Calculated properties

| formula | system | method | remark | result |
|---|---|---|---|---|
| isolated neutral Ag–Ta atom pair | lowest-energy electronic solution found, vs. two non-interacting atoms | scalar-relativistic MP2 | not checked against measurements | V(r = 0.4 Å) 7710.3 eV; V(r = 0.45 Å) 5324.0 eV; V(r = 0.5 Å) 3751.1 eV; V(r = 0.6 Å) 2012.3 eV; V(r = 0.7 Å) 1146.7 eV; V(r = 0.8 Å) 666.2 eV |
| an isolated pair of neutral Y atoms | lowest electronic state found, relative to the separate atoms | scalar-relativistic r2SCAN | not checked against measurements | V(r = 0.3 Å) 9493.6 eV; V(r = 0.35 Å) 6334.1 eV; V(r = 0.4 Å) 4448.8 eV; V(r = 0.45 Å) 3247.5 eV; V(r = 0.5 Å) 2323.7 eV; V(r = 0.6 Å) 1264.9 eV |
| isolated neutral Li–Hf atom pair | lowest-energy electronic solution found, vs. two non-interacting atoms | scalar-relativistic r2SCAN | not checked against measurements | V(r = 0.4 Å) 679.4 eV; V(r = 0.45 Å) 487.6 eV; V(r = 0.5 Å) 356.4 eV; V(r = 0.6 Å) 201.3 eV |
| isolated neutral Sr–Pd atom pair | lowest-energy electronic solution found, vs. two non-interacting atoms | scalar-relativistic Hartree-Fock | not checked against measurements | V(r = 2.2 Å) 0.383 eV |
| isolated neutral F–Pb atom pair | lowest-energy electronic solution found, vs. two non-interacting atoms | scalar-relativistic CCSD(T) | not checked against measurements | V(r = 0.8 Å) 229.7 eV |
| isolated neutral F–Si atom pair | lowest-energy electronic solution found, vs. two non-interacting atoms | scalar-relativistic Hartree-Fock | not checked against measurements | V(r = 0.8 Å) 75.44 eV; V(r = 0.9 Å) 39.84 eV; V(r = 1 Å) 19.44 eV; V(r = 1.1 Å) 7.939 eV; V(r = 1.2 Å) 1.580 eV; V(r = 1.3 Å) -1.808 eV |
| isolated neutral Al–Co atom pair | lowest-energy electronic solution found, vs. two non-interacting atoms | scalar-relativistic r2SCAN | not checked against measurements | V(r = 0.15 Å) 11780.4 eV; V(r = 0.2 Å) 6741.6 eV; V(r = 0.25 Å) 4305.4 eV; V(r = 0.3 Å) 2826.3 eV; V(r = 0.35 Å) 1901.9 eV; V(r = 0.4 Å) 1323.9 eV |
| isolated neutral Cu–Br atom pair | lowest-energy electronic solution found, vs. two non-interacting atoms | scalar-relativistic Hartree-Fock | not checked against measurements | V(r = 2 Å) -1.568 eV |
| isolated neutral F–Na atom pair | lowest-energy electronic solution found, vs. two non-interacting atoms | scalar-relativistic Hartree-Fock | not checked against measurements | V(r = 0.1 Å) 7570.9 eV; V(r = 0.125 Å) 5311.8 eV; V(r = 0.15 Å) 3920.4 eV; V(r = 0.2 Å) 2370.9 eV; V(r = 0.25 Å) 1552.2 eV; V(r = 0.3 Å) 1049.3 eV |
| an isolated pair of neutral O and Xe atoms | lowest electronic state found, relative to the separate atoms | scalar-relativistic PBE0 | not checked against measurements | V(r = 1.1 Å) 43.18 eV; V(r = 1.2 Å) 25.13 eV; V(r = 1.3 Å) 14.25 eV; V(r = 1.4 Å) 7.821 eV; V(r = 1.5 Å) 4.115 eV; V(r = 1.6 Å) 2.068 eV |
| isolated neutral O–Tc atom pair | lowest-energy electronic solution found, vs. two non-interacting atoms | scalar-relativistic ωB97M-V | not checked against measurements | V(r = 0.15 Å) 11253.0 eV; V(r = 0.2 Å) 6601.7 eV; V(r = 0.25 Å) 4136.5 eV; V(r = 0.3 Å) 2697.9 eV; V(r = 0.35 Å) 1830.7 eV; V(r = 0.4 Å) 1290.0 eV |
| isolated neutral Ne–Zr atom pair | lowest-energy electronic solution found, vs. two non-interacting atoms | scalar-relativistic CCSD(T) | not checked against measurements | V(r = 0.3 Å) 3128.8 eV; V(r = 0.35 Å) 2130.9 eV; V(r = 0.4 Å) 1510.6 eV; V(r = 0.45 Å) 1108.0 eV; V(r = 0.5 Å) 831.2 eV; V(r = 0.6 Å) 472.9 eV |
| isolated neutral Mg–Br atom pair | lowest-energy electronic solution found, vs. two non-interacting atoms | scalar-relativistic r2SCAN | not checked against measurements | V(r = 2 Å) -2.155 eV; V(r = 2.2 Å) -2.993 eV |
| isolated neutral Ti–Zr atom pair | lowest-energy electronic solution found, vs. two non-interacting atoms | scalar-relativistic LDA | not checked against measurements | V(r = 2 Å) -4.598 eV |
| isolated neutral Ti–I atom pair | lowest-energy electronic solution found, vs. two non-interacting atoms | scalar-relativistic PBE0 | not checked against measurements | V(r = 0.25 Å) 11736.3 eV; V(r = 0.3 Å) 7553.4 eV; V(r = 0.35 Å) 5102.2 eV; V(r = 0.4 Å) 3588.6 eV; V(r = 0.45 Å) 2611.2 eV; V(r = 0.5 Å) 1935.9 eV |
| isolated neutral Cr–Hf atom pair | lowest-energy electronic solution found, vs. two non-interacting atoms | scalar-relativistic PBE0 | not checked against measurements; lacks spin-orbit coupling, which matters here | V(r = 1.6 Å) 4.282 eV; V(r = 1.8 Å) 0.788 eV; V(r = 2 Å) -0.172 eV |
| an isolated pair of neutral V and Cu atoms | lowest electronic state found, relative to the separate atoms | scalar-relativistic r2SCAN | not checked against measurements | V(r = 0.2 Å) 12066.9 eV; V(r = 0.25 Å) 7316.0 eV; V(r = 0.3 Å) 4711.3 eV; V(r = 0.35 Å) 3205.4 eV; V(r = 0.4 Å) 2281.3 eV; V(r = 0.45 Å) 1616.5 eV |
| isolated neutral K–Cu atom pair | lowest-energy electronic solution found, vs. two non-interacting atoms | scalar-relativistic ωB97M-V | not checked against measurements | V(r = 0.5 Å) 1049.7 eV; V(r = 0.6 Å) 557.2 eV; V(r = 0.7 Å) 307.2 eV; V(r = 0.8 Å) 180.8 eV; V(r = 0.9 Å) 112.4 eV; V(r = 1 Å) 71.99 eV |
| isolated neutral Cu–Ge atom pair | lowest-energy electronic solution found, vs. two non-interacting atoms | scalar-relativistic Hartree-Fock | not checked against measurements | V(r = 2 Å) 0.295 eV |
| isolated neutral Be–Cd atom pair | lowest-energy electronic solution found, vs. two non-interacting atoms | scalar-relativistic MP2 | not checked against measurements | V(r = 0.125 Å) 8806.0 eV; V(r = 0.15 Å) 6399.7 eV; V(r = 0.2 Å) 3796.6 eV; V(r = 0.25 Å) 2433.2 eV; V(r = 0.3 Å) 1609.1 eV; V(r = 0.35 Å) 1098.5 eV |
| an isolated pair of neutral Ar and W atoms | lowest electronic state found, relative to the separate atoms | scalar-relativistic PBE0 | not checked against measurements; lacks spin-orbit coupling, which matters here | V(r = 2.8 Å) 0.249 eV; V(r = 3 Å) 0.139 eV; V(r = 3.25 Å) 0.066 eV |
| isolated neutral Al–Se atom pair | lowest-energy electronic solution found, vs. two non-interacting atoms | scalar-relativistic r2SCAN | not checked against measurements | V(r = 0.2 Å) 8426.8 eV; V(r = 0.25 Å) 5278.5 eV; V(r = 0.3 Å) 3446.3 eV; V(r = 0.35 Å) 2333.0 eV; V(r = 0.4 Å) 1641.7 eV; V(r = 0.45 Å) 1198.2 eV |
| isolated neutral Se–Ru atom pair | lowest-energy electronic solution found, vs. two non-interacting atoms | scalar-relativistic PBE0 | not checked against measurements | V(r = 1.3 Å) 39.78 eV; V(r = 1.4 Å) 23.51 eV; V(r = 1.5 Å) 13.23 eV; V(r = 1.6 Å) 6.762 eV; V(r = 1.8 Å) -0.165 eV; V(r = 2 Å) -2.869 eV |
| isolated neutral Cu–Pb atom pair | lowest-energy electronic solution found, vs. two non-interacting atoms | scalar-relativistic CCSD(T) | not checked against measurements; lacks spin-orbit coupling, which matters here | V(r = 1.6 Å) 11.81 eV; V(r = 1.8 Å) 3.438 eV; V(r = 2 Å) -0.051 eV; V(r = 2.2 Å) -1.419 eV |
| an isolated pair of neutral Ti and Au atoms | lowest electronic state found, relative to the separate atoms | scalar-relativistic PBE0 | not checked against measurements | V(r = 1.3 Å) 39.14 eV; V(r = 1.4 Å) 24.71 eV; V(r = 1.5 Å) 15.29 eV; V(r = 1.6 Å) 9.125 eV; V(r = 1.8 Å) 2.400 eV; V(r = 2 Å) -0.761 eV |
| an isolated pair of neutral Ni and Bi atoms | lowest electronic state found, relative to the separate atoms | scalar-relativistic Hartree-Fock | not checked against measurements | V(r = 0.8 Å) 509.7 eV; V(r = 0.9 Å) 317.4 eV |
| an isolated pair of neutral Ca atoms | lowest electronic state found, relative to the separate atoms | scalar-relativistic CCSD(T) | not checked against measurements | V(r = 0.2 Å) 7785.5 eV; V(r = 0.3 Å) 3306.5 eV; V(r = 0.35 Å) 2267.8 eV; V(r = 0.4 Å) 1614.6 eV; V(r = 0.45 Å) 1180.4 eV; V(r = 0.5 Å) 886.5 eV |
| isolated neutral Sc–Cr atom pair | lowest-energy electronic solution found, vs. two non-interacting atoms | scalar-relativistic Hartree-Fock | not checked against measurements | V(r = 0.5 Å) 972.6 eV; V(r = 0.6 Å) 539.7 eV; V(r = 0.7 Å) 294.4 eV; V(r = 0.8 Å) 173.8 eV; V(r = 0.9 Å) 109.1 eV; V(r = 1 Å) 70.12 eV |
| isolated neutral Ni–Sr atom pair | lowest-energy electronic solution found, vs. two non-interacting atoms | scalar-relativistic r2SCAN | not checked against measurements | V(r = 0.6 Å) 958.4 eV; V(r = 0.7 Å) 538.7 eV; V(r = 0.8 Å) 300.1 eV; V(r = 0.9 Å) 173.7 eV; V(r = 1 Å) 103.9 eV; V(r = 1.1 Å) 63.22 eV |
| isolated neutral Sc–Ti atom pair | lowest-energy electronic solution found, vs. two non-interacting atoms | scalar-relativistic PBE0 | not checked against measurements | V(r = 0.5 Å) 920.0 eV; V(r = 0.6 Å) 537.2 eV; V(r = 0.7 Å) 305.2 eV; V(r = 0.8 Å) 177.8 eV; V(r = 0.9 Å) 111.9 eV; V(r = 1 Å) 71.46 eV |
| isolated neutral Ne–Hg atom pair | lowest-energy electronic solution found, vs. two non-interacting atoms | scalar-relativistic LDA | not checked against measurements | V(r = 2 Å) 1.546 eV; V(r = 2.2 Å) 0.666 eV; V(r = 2.4 Å) 0.263 eV; V(r = 2.6 Å) 0.081 eV; V(r = 2.8 Å) 0.003 eV; V(r = 3 Å) -0.025 eV |
| isolated neutral Zr–Rh atom pair | lowest-energy electronic solution found, vs. two non-interacting atoms | scalar-relativistic r2SCAN | not checked against measurements | V(r = 0.3 Å) 10689.7 eV; V(r = 0.35 Å) 7288.6 eV; V(r = 0.4 Å) 5145.9 eV; V(r = 0.45 Å) 3611.8 eV; V(r = 0.5 Å) 2609.6 eV; V(r = 0.6 Å) 1474.7 eV |